{"formula": "a-SiO₂ functionalized with OH at 4.1 groups/nm²", "case": "N atom (in C11H24HfN3; bonded to H, 2 C and Hf; donating an H bond to O) of reacted HfCp(NMe2)3 (turned into C11H24HfN3 (with H from the slab, on O)), θ = 0.69 nm⁻²", "xc": "r2SCAN ΔSCF on r2SCAN+rVV10 geometries", "remark": "its lab check passed, but had no case like this; one small patch, and a learned potential made the glass; the surface is metastable, as it has a lower form; other products may be lower", "N 1s binding energy (referenced to the vacuum level of the adsorbate-free surface, calibrated to one measured line) [eV]": 405.05}
{"formula": "initially bare NiAl(110), after adsorbing 13.0 F per nm²", "case": "reaction 1/2 F2(g) → F(surface), 0.92 nm² cell", "xc": "RPBE//r2SCAN+rVV10", "remark": "r2SCAN+rVV10 missed its lab check; a rebuilt layer, which a real surface needn't reach", "mean differential reaction energy over the range from zero to this coverage [eV]": -3.86, "mean differential reaction energy over the coverage step from 8.7 per nm² to this coverage [eV]": -3.96}
{"formula": "bare Mo(110)", "case": "inhibitor layer of butylamine (bound by BuNH2 → C4H10N* + ½ H2), 1.54 nm² cell", "xc": "rev-vdW-DF2//r2SCAN+rVV10", "remark": "r2SCAN+rVV10 missed its lab check on layers' densities and losses", "reaction energy per added molecule from 0 to 0.7 per nm² [eV]": -1.66, "reaction energy per added molecule from 0.7 to 1.3 per nm² [eV]": -1.58, "reaction energy per added molecule from 1.3 to 2 per nm² [eV]": -1.55, "reaction energy per added molecule from 2 to 2.6 per nm² [eV]": -1.57, "reaction energy per added molecule from 2.6 to 3.3 per nm² [eV]": -1.50, "reaction energy per added molecule from 3.3 to 3.9 per nm² [eV]": -1.70}
{"formula": "amorphous In-Ga-Zn oxide (In:Ga:Zn = 1:4:1)", "case": "O atom (neighbours Ga at 1.78 Å (which has 4 O), Ga at 1.79 Å (4 O); 2.95 Å from the defect) at an O vacancy holding one H (charge -1; as H on metal; the missing O was bonded to 3 Ga; nearest metals Ga at 1.5 Å, Ga at 1.6 Å, Ga at 2.1 Å, Ga at 2.7 Å and Ga at 3.4 Å)", "xc": "r2SCAN meta-GGA", "remark": "such values missed their lab check; a learned potential made the glass; metals trap two of the electrons, and in HSE06 such forms are almost never as stable as charge +1", "oxygen-17 quadrupolar coupling C_Q [MHz]": -6.81, "electric field gradient asymmetry parameter": 0.23}